Task: estimate the r2SCAN+rVV10 result for Rh₂Ni (010) (space group Pmmn) (9.2 Å thin film).
Answer: workfunction 5.03 eV

Task: estimate the TASK result for a substitutional Ge impurity at the C site (site 5 of 8) in Ti₃Si₅C₈ (space group R3m) (x_Ge = 12.5%).
Answer: calculated highest occupied to lowest unoccupied eigenvalue gap 0.000 eV

Task: estimate the DFT (LDA) result for SrPtSb (space group P6̄m2).
Answer: calculated energy gap 0.00 eV

Task: estimate the DFT (LDA) result for CrZrCN (space group R3m) (remark: not the ground state).
Answer: calculated energy gap 0.00 eV

Task: estimate the vdW-DF2 result for a substitutional Pb impurity at the Zr site in Zr₃O (space group P6₃22) (1/18 substitution).
Answer: electronic density of states near the Fermi level (within about 0.4 eV) 0.715 states/eV per atom

Task: estimate the DFT-PBEsol result for a (100) thin film of LaRhPdP₂ (thickness: approx. 8 Å, indexing: ordered cell, substitution: Y for outermost La).
Answer: workfunction 4.42 eV

Task: estimate the r2SCAN+SOC result for a substitutional Sb impurity at the Si site in NbNi₉Si₂ (space group P4/mmm) (1/8 substitution) (remark: doubtful: it includes the strain energy of another functional's geometry).
Answer: ΔE_sub 1.65 eV

Task: estimate the DFT-PBEsol result for Cu substituting for Fe in LiFePO4 (space group Cmcm) (1 in 4) (remark: doubtful).
Answer: calculated maximum gap around the Fermi energy 0.523 eV

Q: What does r2SCAN+SOC give for Sc4RuIr3 (space group I4/mmm)?
A: The electronic density of states near the Fermi level (within about 0.4 eV) is 0.285 states/eV per atom.

Task: estimate the DFT (r2SCAN) result for a neutral Se monovacancy in Ba₄BiSe₂ (space group I4₁/amd) (28 atoms/cell).
Answer: mean outward relaxation of the nearest neighbours around the defect 0.012 Å and maximum host-atom displacement 0.050 Å

Task: estimate the HISS result for a (100) film of Ba2SrS3 (about 11 Å thick ({110} on the underlying cubic axes), with Ra for the outermost Ba).
Answer: calculated energy gap 2.97 eV

Q: What does hybrid DFT (HSE06) give for a (110) film of TiCo2Si (about 8 Å thick, with Rh for the outermost Co)?
A: The spin polarisation in the vicinity of the Fermi level is 6.14 %.

Task: estimate the PET-OMat-S (machine-learned potential) result for K substituting for Sr in Sr2ScPd7P3 (space group I-4m2) (1 in 4).
Answer: ΔE_sub 2.09 eV

Task: estimate the MACE-MPA-0 (machine-learned potential) result for Zr₃PdPtNiAl₃ (space group P6̄) (remark: doubtful: the cell and its end members may not have kept one structure).
Answer: mixing energy relative to Zr₃Pt₂NiAl₃ and Zr₃Pd₂NiAl₃ in the P6̄2m structure -1.614 meV atom⁻¹

Task: estimate the hybrid DFT (HSE06) result for neutral interstitial H in Ba₂GaSnP (space group P1̄) (30-atom cell, chemical potentials of the pure elements) (remark: doubtful: it includes the strain energy of another functional's geometry).
Answer: energy of formation 0.42 eV

Q: What does r2SCAN+rVV10 give for Ga substituting for Nb in NbIr (space group P4/mmm) (1 in 16)?
A: The ΔE_sub is 0.28 eV.